Simulation summary

FePdPt2O6 (space group Cmmm) by r2SCAN+U -> distance to the next valence band of its spin 0.20 eV
triclinic AuCm$_3$O$_6$ (space group P$\bar{1}$, triclinic) by r²SCAN -> distance to the next valence band of its spin 0.32 eV
tetragonal cobalt(III) phosphate (space group I$\bar{4}$, tetragonal) by r2SCAN+U -> distance to the next valence band of its spin 0.20 eV
CuCrZrS4 (space group P2/m) by r²SCAN -> distance to the next valence band of its spin 0.12 eV